Computed values

YBe2B2O7H (C2) | r2SCAN+rVV10 | elastic shear modulus: 53 GPa | elastic modulus (E): 135 GPa
Au8ZnHg3O16 (P-4m2) | a fit to the RPA's screening (on r2SCAN's bands) | range-separation parameter: 1.33 Å⁻¹
Nb3FeBa2Rb2O12 (R3m) | PBEsol+U (remark: without LO-TO splitting) | highest optical phonon frequency at Γ: 818 cm-1
BiLa2OF (I-4m2) | DFT-r2SCAN | volume: 22.6 Å³ per atom
SnIn2CdP4 (I-4) | DD-r2SCANH with spin-orbit coupling | DD-r²SCANH Eg(min. direct) − Eg(fundamental): 0.00 eV
BeZn3HgSe5 (P1), (2-12) surface plane | r2SCAN+rVV10 | specific surface energy: 0.52 J/m²
tripotassium hexafluoroaluminate (R-3) | a learned potential, harmonic, on a structure that the potential relaxed and DFT didn't | lowest Γ-point optical phonon frequency from a machine-learned potential (negative if imaginary): 44 cm-1 | highest Γ-point phonon frequency without LO-TO splitting (machine-learning potential): 586 cm-1 | lowest phonon frequency at cell-doubling wavevectors from a machine-learning potential (negative if imaginary): -30 cm-1 | largest imaginary phonon frequency from a machine-learning potential (given as negative, 0 if none): -30 cm-1 | maximum phonon frequency (machine-learning potential): 658 cm-1
TaO2Br (P6/mmm) | DFT-r2SCAN | theoretical density: 4.42 g/cc | energy relative to competing phases: 45 meV per atom | cohesive energy Ec: 6.20 eV per atom
MnAlSi (P4/nmm), gap: own, wavelength: 365, period: 100, width: 30, height: 150 | Meep, on r2SCAN+rVV10 | WGP extinction ratio at 365 nm: 53.4 dB | TM transmittance of the wire-grid polarizer at 365 nm: 55 %
GaBa3N3 (P2_1/c) | DFT-r2SCAN | computed energy gap: 1.69 eV
ZnBeC (F-43m) | DFT-HSE06 | smallest HSE06 direct gap between the first and second conduction bands near the band edge (up to 5 eV): 2.38 eV
NbO2 (I41/a) | r2SCAN+rVV10 | computed minimum direct energy gap: 0.76 eV